Task: estimate the PBEsol result for a neutral palladium-on-magnesium antisite defect (site 4 of 4) in Mg3Pd (P6_3cm, No. 185) (24-atom cell).
Answer: density of states N(E) averaged over approximately E_F ± 0.4 eV 0.425 states/eV per atom

Task: estimate the PET-OMAD-S (machine-learned potential) result for La4AuAg2Ga (R-3m, No. 166).
Answer: bulk modulus B 59 GPa

Task: estimate the PBEsol result for the (001) facet of Sr2FeO3 (Immm, No. 71) (12.4 Å film) (remark: doubtful).
Answer: γ_surf 0.59 J m-2

Task: estimate the HISS result for the (110) facet of In5Sn6 (C2/m, No. 12) (10.8 Å film) (remark: doubtful: it includes the strain energy of another functional's geometry).
Answer: γ_surf 0.37 J m-2

Q: What does PET-OMat-S (machine-learned potential) give for cobalt substituting for magnesium in antifluorite dimagnesium germanide (1 in 32)?
A: The ΔE_sub is 1.49 eV.

Task: estimate the MS0 result for Ca2BN (C2/m).
Answer: density of states N(E) averaged over approximately E_F ± 0.4 eV 0.294 states/eV per atom

Q: What does r²SCAN give for a neutral Ir vacancy in TaIrRh (P63/mmc) (36-atom cell)?
A: The average outward relaxation of the first-neighbor shell around the defect is -0.018 Å and the largest displacement of a host atom is 0.174 Å.

Q: What does PBEsol give for a (10-10)-oriented film of Ni2Zn2Ge (about 14 Å thick (on the ordered crystal's own axes), with Pd for the outermost Ni)?
A: The average nearest-neighbor distance ⟨d_NN⟩ is 2.399 Å, the distance between the outermost atomic planes is 12.77 Å and the nearest-neighbor distance between a substituted site and the rest of the film is 2.391 Å.